| compound | space group | system | functional | remark | result |
|---|---|---|---|---|---|
| KLi2P | Fm-3m | - | DFT-PBEsol | - | density 1.948 g/cm³; mean distance to the nearest neighbour 2.854 Å; lattice constant a 6.591 Å; mean distance from the Li site to its 8 nearest neighbours 2.854 Å |
| InAl3P2As2 | Amm2 | - | PET-MAD-S 1.6 (machine-learned potential) | - | volume 23 Å³ per atom |
| ordered AlP0.5Sb0.5 | Pmc2_1 | +0.5% (001) biaxial strain | DFT-HSE06 | - | calculated band gap 1.4 eV |
| Mg2Hf2AsP3 | Pm | - | DFT-PBEsol | - | longitudinal speed of sound in a polycrystal 5.038 km/s; transverse speed of sound in a polycrystal 2.841 km/s; elastic Debye temperature 354.6 K |
| orthorhombic SiS2 | - | +3% [100] uniaxial strain, lateral dimensions fixed | PBEsol+D3(BJ) | doubtful: it relaxed to a cell whose proportions differ from the given one's by over 8% | lowest optical phonon at the zone centre (negative if imaginary) 79.87 cm⁻¹ |
| AlGa2NAs2 | Imm2 | +2.25% uniaxial deformation along [100] | GAM | - | energy relative to the unstrained cell 4.054 meV/atom; uniaxial stress, positive in tension 2.980 GPa |
| BaSrCaFeO5 | Imm2 | 2 GPa | DFT-HSE06 | - | calculated band gap 0.0 eV |
| WRu2Ga | P4/mmm | - | DFT-PBEsol | - | elastic constant C13 242.7 GPa; elastic constant C33 344.3 GPa; elastic constant C44 157.1 GPa; Drude plasma energy (mean over directions) 5.758 eV; Drude plasma energy (in the basal plane) 6.818 eV; Drude plasma energy (along c) 2.549 eV |
| GaSiCN | P3m1 | - | DFT-PBEsol | - | static dielectric constant 10 |
| InSbO2 | P6_3/mmc | - | DFT-r2SCAN | - | formation energy -1.3 eV per atom |
| Nb4AuC2S | P-6m2 | - | OFR2 | - | density of states within about 0.2 eV of the Fermi level 0.379 states/eV per atom |
| Cd2SbI | I-42d | - | DFT-PBEsol | - | elastic constant C44 11.88 GPa; highest zone-centre vibration of the computed cell 196.6 cm⁻¹; Poisson's ratio (Hill average) 0.360; longitudinal speed of sound in a polycrystal 2.720 km/s; transverse speed of sound in a polycrystal 1.271 km/s; elastic Debye temperature 128.3 K |
| PbGeAs2 | I-42d | at the lattice parameters of CdGeAs2 | DFT-r2SCAN | - | calculated band gap 0.0 eV |
| Sr2Zn4InGaGe2 | Amm2 | - | PET-OMAD-S (machine-learned potential) | - | formation energy -0.4 eV per atom |
| cubic GaSb | - | -1% (001) biaxial strain | PET-OMat-S (machine-learned potential) | - | volume 30 Å³ per atom |
| GaAlB2P4 | Amm2 | -3% (001) biaxial strain | PET-MAD-S 1.6 (machine-learned potential) | - | energy relative to the unstrained cell 19.65 meV/atom; mean in-plane stress, positive in tension -7.000 GPa |